Calculated properties

Formula; Symmetry; Case; Theory; Result; measured
ordered Cd0.75Zn0.25Se; P3m1; Ga-for-Cd substitution (GaCd) (site 1 of 3), 1 in 12; PBEsol; "unit-cell parameter a 4.205 Å; lattice parameter c 13.86 Å; average nearest-neighbor distance at the 4-coordinate dopant site 2.507 Å; ΔV/V (per-atom volumes) -0.139 %"; -
ThNiIn; P-62m; -; r²SCAN; "unit-cell parameter a 7.320 Å; lattice parameter c 4.154 Å; crystal density 10.48 g cm⁻³; nearest-neighbor distance averaged over all atoms 2.851 Å; shortest interatomic contact 2.732 Å"; a = 7.367 Å (Fe2P type, along a)
Cr6CdGe; Pm-3; -; PBEsol; "unit-cell parameter a 4.630 Å; crystal density 8.316 g cm⁻³; nearest-neighbor distance averaged over all atoms 2.217 Å; mean bond length at the Cd site for 12-fold coordination 2.640 Å"; -
SrZrPd2Sb2; R3m; Au-for-Pd substitution (AuPd) (8-fold site), 25% Au; PBEsol; "unit-cell parameter a 4.561 Å; lattice parameter c 24.30 Å; average nearest-neighbor distance at the 8-coordinate dopant site 2.865 Å; ΔV/V (per-atom volumes) 2.760 %"; -